Crystal; Symmetry; Case; Method; Remark; Result
K2MgH3F; #71; -; DD-PBE0; -; computed energy gap 6.4 eV
Sc3In3GaN7; #160; (0001) in-plane biaxial strain of +0.5%; PET-OMat-S (machine-learned potential); -; V/N 12 Å3/atom
In4AsPSb2; #8; [010], [100] shear strain component = +1.2%; HSE06; -; "computed direct band gap 0.311 eV; E_strain 0.305 meV per atom; shear stress component 0.266 GPa"
Ca2La4Pd3Pt3; #139; -; TM; doubtful: it includes the strain energy of another functional's geometry; enthalpy of formation -0.7 eV per atom
Ta5Pd; #123; -; BEEF-vdW; -; V/N 18 Å3/atom
CdZn3S3Te; P3m1; +1.5% uniaxial strain along [1-100]; HSE06; -; V/N 24 Å3/atom
CdHg3Zn2S6; P3m1; -; PBEsol+D3(BJ); doubtful: it includes the strain energy of another functional's geometry; enthalpy of formation -0.5 eV per atom
CaLaPt4; #71; -; PET-OMat-S (machine-learned potential); -; bulk modulus 98 GPa